According to r2SCAN, SrSm2BeO5 [Ama2, No. 40] has a V/N of 12 Å3/atom.
At the r2SCAN level, ordered UAs0.5P0.5 [C2/c, No. 15] shows a V/N of 24 Å3/atom.
According to r2SCAN, Th4Ni3Ir [Pm, No. 6] (NM calculation) has a V/N of 22 Å3/atom.
According to r2SCAN, Sc2RhSi2 [C2/c, No. 15] has a V/N of 17 Å3/atom.
According to r2SCAN, Li5Co3N3 [P-62m] has a V/N of 11 Å3/atom.
At the LDA level, RuNb3Se6 [P6322] shows a V/N of 19 Å3/atom.
According to r2SCAN, Ta3W2C4 [R-3m, No. 166] (NM calculation) has a V/N of 12 Å3/atom.
At the r2SCAN level, YRh2Al3 [P6/mmm, No. 191] shows a V/N of 17 Å3/atom.